Computed values

Compound & Space group & System & Theory & Remark & Magnetization M [μB per atom] \\
\hline
(100) SrCrNiP$_2$ surface & I$\bar{4}$m2, no. 119 & 11.4 Å film & DFT-PBEsol & - & 0.29 \\
BaMnP$_2$O$_7$ & P$\bar{1}$, no. 2 & - & N12 & - & 0.45 \\
Ni$_5$Cu & P4/mmm, no. 123 & - & DFT (LDA) & - & 0.44 \\
(10$\bar{1}$0) Fe$_2$Co$_2$PtNi surface & P$\bar{3}$m1, no. 164 & 3.5 Å film & DFT-HSE06 & - & 1.99 \\
(11$\bar{2}$0) KCrOsO$_6$ surface & P312, no. 149 & 7.6 Å film & DFT (LDA) & not the ground state & 0.11 \\
(10$\bar{1}$0) thallium cobalt trichloride surface & P6$_3$/mmc, no. 194 & 5.9 Å film & DFT-PBEsol & - & 0.60 \\
Ti2Cu3Al & Cmmm & (100) surface, 6.2 Å film & DFT-PBEsol & - & 0.29 \\
RbCrF$_6$ & R$\bar{3}$, no. 148 & - & rMS-RPBEl & - & 0.12 \\
Hf5MnFe4 & P4/mmm & (110) surface, 4.4 Å film & DFT-PBEsol & - & 0.48 \\
Cs2NiCl5 & I4mm & (100) surface, 14.4 Å film & DFT-r2SCAN & - & 0.12 \\
(100) UPTe surface & I4/mmm, no. 139 & 8.0 Å film & DFT-PBEsol & - & 0.26 \\
Nb$_2$Co$_7$ & - & (001) slab, about 12 Å thick, with Ru for the outermost Co & DFT-PBEsol & - & 0.24 \\
perovskite rubidium trifluoromanganate & - & - & DD-RSH-CAM & not the ground state & 1.00 \\
Ba2SrFeO6 & I4/m & - & vdW-DF-cx+SOC & - & 0.40 \\
Ag$_2$CrGaF$_8$ & Cmmm, no. 65 & - & DFT-r2SCAN & - & 0.25 \\
TbB6 & Pm-3m & - & optPBE-vdW & - & 0.80 \\
Zr4CrZn3 & P4/mmm & (110) surface, 4.6 Å film & DFT-HSE06 & - & 0.03 \\
UPt & R-3m & (11-20) surface, 4.3 Å film & PBEsol+SOC & - & 1.00 \\
(10$\bar{1}$1) VNi$_6$Ge$_6$ surface & P6/mmm, no. 191 & 3.8 Å film & r2SCAN+rVV10 & - & 0.29 \\
CdCoOS & - & (100) slab, about 11 Å thick (on the ordered crystal's own axes), with Ca for the outermost Cd & DFT-r2SCAN & doubtful: the cells may differ in a second way, such as a distortion that only some of them made, so their differences needn't come from the stated change & 0.59 \\
elemental iron & - & (0001) slab, about 8 Å thick, with In for the outermost Fe & AM05 & - & 0.43 \\
K2NiO2 & I4/mmm & - & OFR2 & - & 0.40 \\
(100) MnZn$_2$N$_3$ surface & Cmc2$_1$, no. 36 & 9.4 Å film & HISS & not the ground state & 0.33 \\
half-Heusler ErNiSb & F-43m & - & DFT-PBEsol & - & 0.95 \\
Ir$_5$Co & P$\bar{6}$2m, no. 189 & - & DFT-PBEsol & not the ground state; doubtful & 0.28 \\
RuRhCo & I4mm & (100) surface, 9.2 Å film & DFT-r2SCAN & doubtful & 0.82 \\
Co2Ni3Al2 & C2/m & (100) surface, 7.5 Å film & AM05 & - & 0.47 \\
RhCo3Ag2 & P1 & - & DFT-r2SCAN & - & 1.11 \\
Zr$_3$Fe$_2$Rh & - & (110) slab, about 9 Å thick ({110} on the underlying cubic axes), with Co for the outermost Fe & HSE12 & - & 0.18 \\
uranium oxide selenide & P4/nmm, no. 129 & - & DFT-r2SCAN & - & 0.67 \\
TbTl$_3$ & Pm$\bar{3}$m, no. 221 & - & DFT-HSE06 & not the ground state & 1.50 \\
Co$_2$AgCu & I4/mmm, no. 139 & - & optB86b-vdW+SOC & - & 0.86 \\